Calculated properties

| compound | space group | functional | remark | result |
|---|---|---|---|---|
| Ca2NiAgC | P4/mmm | PET-OMat-S (machine-learned potential) | - | shear modulus (Hill average) 36.10 GPa; Young's modulus (Hill average) 91.76 GPa; elastic constant C11 121.8 GPa; elastic constant C12 20.22 GPa; elastic constant C13 23.79 GPa; elastic constant C33 255.3 GPa |
| Hf<sub>2</sub>Zr<sub>3</sub>BN<sub>4</sub> | C2/m | PET-MAD-S 1.6 (machine-learned potential) | - | shear modulus (Hill average) 152.8 GPa; Young's modulus (Hill average) 369.6 GPa; highest zone-centre vibration of the computed cell 639.3 cm⁻¹; energy of mixing from Hf5BN4 and Zr5BN4 in the I4/m structure -9.425 meV/atom; Poisson's ratio (Hill average) 0.210; longitudinal speed of sound in a polycrystal 6.687 km/s |
| LaPd<sub>4</sub>Sn<sub>6</sub> | I-42m | MACE-MPA-0 (machine-learned potential) | - | shear modulus (Hill average) 18.53 GPa; Young's modulus (Hill average) 51.16 GPa; elastic constant C11 102.6 GPa; elastic constant C12 55.83 GPa; elastic constant C13 51.22 GPa; elastic constant C33 121.1 GPa |
| SrY<sub>3</sub>Au<sub>4</sub>Al<sub>4</sub> | Pm | MACE-MPA-0 (machine-learned potential) | - | shear modulus (Hill average) 30.04 GPa; Young's modulus (Hill average) 78.87 GPa; highest zone-centre vibration of the computed cell 260.8 cm⁻¹; energy of mixing from SrAuAl and YAuAl in the Pnma structure 21.21 meV/atom; Poisson's ratio (Hill average) 0.313; longitudinal speed of sound in a polycrystal 3.725 km/s |
| BiInSb<sub>2</sub>Se<sub>6</sub> | Cm | MACE-MPA-0+D3(BJ) (machine-learned potential) | - | shear modulus (Hill average) 16.06 GPa; Young's modulus (Hill average) 42.04 GPa; Poisson's ratio (Hill average) 0.309 |
| MoMn<sub>2</sub>Si | C2/m | PET-OMat-S (machine-learned potential) | - | shear modulus (Hill average) 115.5 GPa; Young's modulus (Hill average) 301.3 GPa; Poisson's ratio (Hill average) 0.304; longitudinal speed of sound in a polycrystal 7.152 km/s; transverse speed of sound in a polycrystal 3.796 km/s; elastic Debye temperature 550.0 K |
| Ir2PtAl2Co | I4/mmm | PET-OMat-S (machine-learned potential) | - | shear modulus (Hill average) 71.65 GPa; Young's modulus (Hill average) 193.0 GPa; highest zone-centre vibration of the computed cell 356.8 cm⁻¹; energy of mixing from Ir2PtAl3 and Ir2PtCo3 in the P4/mmm structure 33.63 meV/atom; Poisson's ratio (Hill average) 0.346; longitudinal speed of sound in a polycrystal 4.683 km/s |
| BaIrSbO<sub>6</sub> | P312 | PBEsol | - | shear modulus (Hill average) 36.72 GPa; Young's modulus (Hill average) 97.50 GPa; elastic constant C11 191.5 GPa; elastic constant C12 105.1 GPa; elastic constant C13 55.08 GPa; elastic constant C33 102.8 GPa |
| SnGeSi<sub>4</sub> | P3m1 | PBEsol | - | shear modulus (Hill average) 45.05 GPa; Young's modulus (Hill average) 112.6 GPa; elastic constant C11 136.0 GPa; elastic constant C12 49.00 GPa; elastic constant C13 35.82 GPa |
| Zr<sub>3</sub>MoHf<sub>2</sub>Ta<sub>2</sub>C<sub>4</sub>N<sub>4</sub> | C2/m | PET-MAD-S 1.6 (machine-learned potential) | - | shear modulus (Hill average) 142.3 GPa; Young's modulus (Hill average) 354.4 GPa; highest zone-centre vibration of the computed cell 634.7 cm⁻¹; Poisson's ratio (Hill average) 0.245; longitudinal speed of sound in a polycrystal 6.327 km/s; transverse speed of sound in a polycrystal 3.675 km/s |
| Li<sub>2</sub>CdSiTe<sub>3</sub>Se | Cm | PBEsol | - | shear modulus (Hill average) 11.65 GPa; Young's modulus (Hill average) 31.07 GPa; highest zone-centre vibration of the computed cell 400.1 cm⁻¹; energy of mixing from Li2CdSiSe4 and Li2CdSiTe4 in the I-42m structure 3.473 meV/atom; Poisson's ratio (Hill average) 0.334; longitudinal speed of sound in a polycrystal 3.193 km/s |
| Rb<sub>2</sub>Cu<sub>2</sub>ZrS<sub>4</sub> | C2/m | PBEsol | - | shear modulus (Hill average) 29.58 GPa; Young's modulus (Hill average) 74.19 GPa; Poisson's ratio (Hill average) 0.254; longitudinal speed of sound in a polycrystal 4.454 km/s; transverse speed of sound in a polycrystal 2.557 km/s; elastic Debye temperature 305.9 K |
| CaMg2InO | P4/mmm | SevenNet-0 (machine-learned potential) | - | shear modulus (Hill average) 32.91 GPa; Young's modulus (Hill average) 86.84 GPa; highest zone-centre vibration of the computed cell 238.5 cm⁻¹; Poisson's ratio (Hill average) 0.319 |
| Ti<sub>3</sub>ZnAl | Cmcm | PET-OMat-S (machine-learned potential) | - | shear modulus (Hill average) 45.75 GPa; Young's modulus (Hill average) 119.9 GPa; Poisson's ratio (Hill average) 0.311; longitudinal speed of sound in a polycrystal 5.868 km/s; transverse speed of sound in a polycrystal 3.075 km/s; elastic Debye temperature 404.7 K |
| Sc9Bi3C2N | P-3m1 | PET-OMat-S (machine-learned potential) | - | shear modulus (Hill average) 56.02 GPa; Young's modulus (Hill average) 139.5 GPa; highest zone-centre vibration of the computed cell 470.5 cm⁻¹; energy of mixing from Sc3BiN and Sc3BiC in the Pm-3m structure -3.381 meV/atom; Poisson's ratio (Hill average) 0.245; longitudinal speed of sound in a polycrystal 5.146 km/s |
| ordered Ba<sub>0.25</sub>Sr<sub>0.75</sub>S | P6<sub>3</sub>/mmc | MACE-MPA-0 (machine-learned potential) | - | shear modulus (Hill average) 25.19 GPa; Young's modulus (Hill average) 63.71 GPa; elastic constant C11 74.14 GPa; elastic constant C12 32.77 GPa; elastic constant C13 18.98 GPa; elastic constant C33 119.9 GPa |
| MgLuNO | P4/mmm | HSE06 | - | shear modulus (Hill average) 131.9 GPa; Young's modulus (Hill average) 314.1 GPa; elastic constant C11 332.5 GPa; elastic constant C12 57.12 GPa; elastic constant C13 94.11 GPa; elastic constant C33 375.3 GPa |
| CaMg<sub>2</sub>P<sub>2</sub>O<sub>8</sub> | P-3 | MACE-MPA-0 (machine-learned potential) | - | shear modulus (Hill average) 31.05 GPa; Young's modulus (Hill average) 82.32 GPa; elastic constant C11 128.6 GPa; elastic constant C12 54.08 GPa; elastic constant C13 55.45 GPa; elastic constant C33 121.5 GPa |
| A15 V<sub>3</sub>Pd | - | SevenNet-l3i5 (machine-learned potential) | - | shear modulus (Hill average) 43.00 GPa; Young's modulus (Hill average) 119.9 GPa; elastic constant C11 252.0 GPa; elastic constant C12 156.2 GPa; elastic constant C44 40.03 GPa; Poisson's ratio (Hill average) 0.394 |
| Rh<sub>2</sub>Pd<sub>3</sub> | R-3m | PET-OMat-S (machine-learned potential) | - | shear modulus (Hill average) 68.52 GPa; Young's modulus (Hill average) 182.8 GPa; elastic constant C11 302.7 GPa; elastic constant C12 139.3 GPa; elastic constant C13 115.3 GPa; elastic constant C33 309.7 GPa |
| La<sub>4</sub>HfAs<sub>5</sub> | I4 | PET-OMat-S (machine-learned potential) | - | shear modulus (Hill average) 37.91 GPa; Young's modulus (Hill average) 95.46 GPa; elastic constant C11 154.8 GPa; elastic constant C12 42.00 GPa; elastic constant C13 22.81 GPa; elastic constant C33 118.2 GPa |
| Mn<sub>3</sub>Fe<sub>3</sub>Co<sub>2</sub>Ni<sub>2</sub> | P4mm | PET-OMat-S (machine-learned potential) | - | shear modulus (Hill average) 86.26 GPa; Young's modulus (Hill average) 200.5 GPa; elastic constant C11 247.0 GPa; elastic constant C12 -28.10 GPa; elastic constant C13 71.08 GPa; elastic constant C33 169.8 GPa |
| Hf<sub>2</sub>FePtSb<sub>2</sub> | I-42d | PET-OMat-S (machine-learned potential) | - | shear modulus (Hill average) 69.78 GPa; Young's modulus (Hill average) 179.2 GPa; elastic constant C11 231.7 GPa; elastic constant C12 95.20 GPa; elastic constant C13 87.03 GPa; elastic constant C33 240.4 GPa |
| AgZnPO4 | I-4 | PBEsol | - | shear modulus (Hill average) 17.57 GPa; Young's modulus (Hill average) 49.17 GPa; elastic constant C11 107.0 GPa; elastic constant C12 65.87 GPa; elastic constant C13 74.53 GPa; elastic constant C33 90.30 GPa |
| CsKCa<sub>2</sub>Bi<sub>2</sub> | P4mm | PBEsol | - | shear modulus (Hill average) 8.03 GPa; Young's modulus (Hill average) 20.86 GPa; elastic constant C11 34.93 GPa; elastic constant C12 5.23 GPa; elastic constant C13 12.21 GPa; elastic constant C33 26.53 GPa |
| YSc<sub>3</sub>Pt<sub>4</sub>Ag<sub>4</sub> | Cm | PET-MAD-S 1.6 (machine-learned potential) | - | shear modulus (Hill average) 31.13 GPa; Young's modulus (Hill average) 85.29 GPa; highest zone-centre vibration of the computed cell 222.8 cm⁻¹; Poisson's ratio (Hill average) 0.370; longitudinal speed of sound in a polycrystal 3.747 km/s; transverse speed of sound in a polycrystal 1.703 km/s |
| CaMgS<sub>2</sub> | Cmcm | PET-OMat-S (machine-learned potential) | doubtful: the cell is unstable against strain in DFT | shear modulus (Hill average) 19.90 GPa; Young's modulus (Hill average) 53.05 GPa; Poisson's ratio (Hill average) 0.333; longitudinal speed of sound in a polycrystal 5.805 km/s; transverse speed of sound in a polycrystal 2.904 km/s; elastic Debye temperature 343.0 K |
| Ag<sub>5</sub>CuAu | P2/m | EAM (force field) | - | shear modulus (Hill average) 33.69 GPa; Young's modulus (Hill average) 91.89 GPa; highest zone-centre vibration of the computed cell 187.1 cm⁻¹; energy of mixing from Ag5Cu2 and Ag5Au2 in the R-3m structure -32.83 meV/atom; Poisson's ratio (Hill average) 0.364; longitudinal speed of sound in a polycrystal 3.687 km/s |
| Ba<sub>2</sub>SrZn<sub>3</sub>O<sub>6</sub> | C2 | rigid-ion Morse (force field) | - | shear modulus (Hill average) 28.92 GPa; Young's modulus (Hill average) 77.13 GPa; highest zone-centre vibration of the computed cell 726.7 cm⁻¹; energy of mixing from BaZnO2 and SrZnO2 in the P3121 structure -0.845 meV/atom; Poisson's ratio (Hill average) 0.334; longitudinal speed of sound in a polycrystal 4.585 km/s |
| MnRu3Ir2 | P2/m | PET-OMat-S (machine-learned potential) | - | shear modulus (Hill average) 179.2 GPa; Young's modulus (Hill average) 426.9 GPa; highest zone-centre vibration of the computed cell 246.2 cm⁻¹; energy of mixing from MnIr5 and MnRu5 in the P2/m structure -30.90 meV/atom; Poisson's ratio (Hill average) 0.191; longitudinal speed of sound in a polycrystal 5.590 km/s |
| Ba<sub>2</sub>Pd<sub>6</sub>AlSb | R-3m | SevenNet-0 (machine-learned potential) | - | shear modulus (Hill average) 20.15 GPa; Young's modulus (Hill average) 55.63 GPa; elastic constant C11 121.8 GPa; elastic constant C12 63.15 GPa; elastic constant C13 58.68 GPa; elastic constant C33 97.17 GPa |
| TaMnCo2 | Fm-3m | MACE-MPA-0 (machine-learned potential) | - | shear modulus (Hill average) 60.80 GPa; Young's modulus (Hill average) 165.8 GPa; elastic constant C11 229.1 GPa; elastic constant C12 188.4 GPa; elastic constant C44 121.3 GPa; Poisson's ratio (Hill average) 0.363 |